Computed values

Crystal & Space group & Theory & Remark & Ratio of bulk to shear moduli (K/G) & P-wave velocity V$_P$ [km s⁻¹] & Shear wave velocity [km s⁻¹] & Debye sound velocity v$_D$ [km s⁻¹] & Debye temperature θ$_D$ [K] & Glass limit of κ$_{lat}$ [W/(m·K)] \\
\hline
rhombohedral Hf$_3$Mn$_2$Fe$_7$ & R-3m & DFT (r2SCAN) & metallic, and in good metals electrons carry most of the heat & 1.65 & 4.86 & 2.82 & 3.13 & 385 & 1.0 \\
orthorhombic Zr$_2$NiPd & Amm2 & DFT (r2SCAN) & metallic, and in good metals electrons carry most of the heat & 3.83 & 4.97 & 2.19 & 2.47 & 281 & 0.76 \\
La2AgAl3Ge4 & P-4m2 & DFT (r2SCAN) & metallic, and in good metals electrons carry most of the heat & 3.42 & 4.24 & 1.95 & 2.19 & 236 & 0.59 \\
cubic Ba$_2$ScIrO$_6$ & Fm-3m & DFT (r2SCAN) & - & 1.77 & 6.21 & 3.53 & 3.92 & 490 & 1.3 \\
tetragonal ScTiN$_2$ & P4/mmm & DFT (r2SCAN) & metallic, and in good metals electrons carry most of the heat & 1.30 & 10.2 & 6.30 & 6.96 & 951 & 2.7 \\
rhombohedral La$_2$PdAl$_6$Si$_4$ & R-3m & DFT (r2SCAN) & metallic, and in good metals electrons carry most of the heat & 1.82 & 6.03 & 3.40 & 3.78 & 410 & 0.95 \\
NbCo3B2 & P6/mmm & DFT (r2SCAN) & metallic, and in good metals electrons carry most of the heat & 1.66 & 7.97 & 4.61 & 5.12 & 714 & 2.1 \\
triclinic IrP$_3$O$_9$ & P-1 & DFT (r2SCAN) & - & 0.86 & 4.07 & 2.75 & 3.00 & 371 & 0.92 \\